Computed values

Sc3ZrGe2C2 in P3m1, Ti substituting for Zr, 1 in 4 / DFT-PBEsol / density of electronic states g(E) within roughly 0.4 eV on either side of the Fermi level: 0.306 states/eV per atom
CaPt3P in C2/m, neutral Pt vacancy (12-fold site), 30-atom cell / MS-PBEl / density of electronic states g(E) within roughly 0.4 eV on either side of the Fermi level: 0.356 states/eV per atom
ordered W0.625Mo0.375 in P4/mmm, neutral V_W (site 2 of 3), 32-atom cell / DFT-r2SCAN / density of electronic states g(E) within roughly 0.4 eV on either side of the Fermi level: 0.550 states/eV per atom
Fe7Co in P4/mmm / WC / density of electronic states g(E) within roughly 0.4 eV on either side of the Fermi level: 0.884 states/eV per atom / spin polarization near EF: 22.84 % / largest single-site spin moment (m_max): 2.365 Bohr magnetons
Rh4Cu3NiAl4 in Amm2 / vdW-DF / density of electronic states g(E) within roughly 0.4 eV on either side of the Fermi level: 0.501 states/eV per atom
HfVS2Se2, 2D sheet / DFT-HSE06 / density of electronic states g(E) within roughly 0.4 eV on either side of the Fermi level: 0.150 states/eV per atom / spin polarization near EF: 48.43 % / largest single-site spin moment (m_max): 1.418 Bohr magnetons
molybdenum phosphide in P6_3/mmc, neutral V_Mo, under +1% of biaxial strain in the (0001) plane, 36-atom cell / DFT-PBEsol / density of electronic states g(E) within roughly 0.4 eV on either side of the Fermi level: 0.424 states/eV per atom
Ni3Au5 in Cmmm / GAM / density of electronic states g(E) within roughly 0.4 eV on either side of the Fermi level: 1.358 states/eV per atom / spin polarization near EF: -35.83 % / largest single-site spin moment (m_max): 0.242 Bohr magnetons
Pt4GaSi in P4/mmm / r2SCAN+SOC / density of electronic states g(E) within roughly 0.4 eV on either side of the Fermi level: 0.190 states/eV per atom
V3Mo8 in C2/m, Cr_V (site 2 of 2), 1 in 9 / DFT (LDA) / density of electronic states g(E) within roughly 0.4 eV on either side of the Fermi level: 0.591 states/eV per atom
W2V2S5Se3 in P3m1, Sb_W (site 2 of 2), 1 in 6 / GAM / density of electronic states g(E) within roughly 0.4 eV on either side of the Fermi level: 0.302 states/eV per atom / spin polarization near EF: 8.73 % / M_tot per cell: 6.071 Bohr magnetons / largest single-site spin moment (m_max): 1.321 Bohr magnetons
HfW2RuO8 in Cmm2, Cl_O (site 1 of 4), 1 in 16 / DFT-HSE06 / density of electronic states g(E) within roughly 0.4 eV on either side of the Fermi level: 0.211 states/eV per atom
Sc2Sn3Bi in I4_1/amd / DFT-PBEsol / density of electronic states g(E) within roughly 0.4 eV on either side of the Fermi level: 0.492 states/eV per atom
Ni2AlSi2Ge in P2_1 / DFT-PBEsol / density of electronic states g(E) within roughly 0.4 eV on either side of the Fermi level: 0.222 states/eV per atom / mixing enthalpy with respect to C2221 Ni2AlGe3 and C2221 Ni2AlSi3: 4.926 meV per atom
Ir2CuZn5 in I4/mmm, Cd_Zn (next to 2 Cu, 4 Ir and 6 Zn), 1 in 20 / vdW-DF-C09 / density of electronic states g(E) within roughly 0.4 eV on either side of the Fermi level: 0.344 states/eV per atom
Ca2Cu4ZnGe3 in P-4m2, Ga_Zn, 1 in 4 / vdW-DF2 / density of electronic states g(E) within roughly 0.4 eV on either side of the Fermi level: 0.399 states/eV per atom